formula	symmetry	system	method	remark	result
Cu₂Co₂TeO₆	#12	-	OFR2	-	largest local magnetic moment (spin contribution) 2.589 μB
CaFeOTe	Cmcm	-	PBEsol	-	volume per atom 19.4 Å³/atom
VNbO₄	#11	shear strain of +6.75% between the [001] and [100] directions	HSE06	-	largest local magnetic moment (spin contribution) 1.729 μB
FePd₃B₄	#25	-	PBEsol	-	density of electronic states g(E) within roughly 0.2 eV on either side of the Fermi level 0.402 states/eV per atom; near-E_F spin polarization -34.02 %; largest local magnetic moment (spin contribution) 1.250 μB; magnetocrystalline anisotropy energy (positive for an easy axis) -0.019 meV per atom; MCA energy density (+ easy axis, − easy plane) -0.325 MJ/m³; orbital contribution to the magnetic moment of the most magnetic element 0.016 μB
Hf₃Ir	#223	-	r2SCAN	-	volume per atom 19.0 Å³/atom
Ag₄Bi₃SbO₄S₄	#107	-	MS2	-	calculated bandgap 0.59 eV
GdNiGa₄Ge₂	#166	-	PBEsol	-	volume per atom 18.3 Å³/atom
Ta₂B	#140	-	SCAN	doubtful: it includes the strain energy of another functional's geometry	formation energy from the elements -0.53 eV per atom
C5H3Br2N	Fmm2	-	evGW@r²SCAN	-	calculated bandgap 6.67 eV
Nb2Co3NiSi6	R3m	-	MACE-MPA-0 (machine-learned potential)	-	lowest q = 0 optical phonon frequency ν_opt (minus sign if imaginary) 70.64 cm^-1
Sc₂InGaO₆	#146	uniaxial strain ∥ [112̄0]: +0.75%	PBEsol	doubtful	harmonic average of the effective mass of holes over crystal directions 1.955 m_0
tetragonal perovskite KNbO₃	-	shear strain of +3.6% between the [110] and [001] directions	vdW-DF2	-	E_strain 2.438 meV per atom; shear stress component 2.362 GPa
HfVMo2N4	P3m1	-1% biaxial strain in the (0001) plane	PBEsol+DMFT	-	calculated bandgap 0.00 eV
ordered CaS₀.₈Se₀.₂	#12	-	PBEsol	doubtful	effective mass of electrons 0.39 m_0
L21 VCo₂Sn	-	-	r2SCAN	doubtful: this method may have relaxed the cell to another structure than the given one	G_VRH 66.26 GPa; E_Hill 178.2 GPa
Ba₂PbMnO₆	#164	parallel spin alignment	LDA+U	-	calculated bandgap 1.59 eV